## Zr substituting for Ni at the Σ9 (221)[1-10] symmetric tilt grain boundary in CsCl-type NiAl, uniaxial tensile strain along the GB normal at 0 K with fixed transverse dimensions, one zirconium atom per 0.25 nm² of GB, bicrystal of 56 sites, 4.0 Å wide at its narrowest, 14 Å between GBs
DFT (PBEsol) results
remark: not checked against measurements; a lower structure of the boundary may exist
last normal stress before it first gives way: 10.4 GPa

## interstitial N at the Σ3 (111)[1-10] symmetric tilt grain boundary in bcc Mo, one N atom per 0.17 nm² of boundary, pulled along its normal at 0 K with the lateral lattice held, 30-site bicrystal 4.5 Å across at its narrowest with boundaries 14 Å apart
DFT (PBEsol) results
remark: not checked against measurements
last normal stress before it first gives way: 30.4 GPa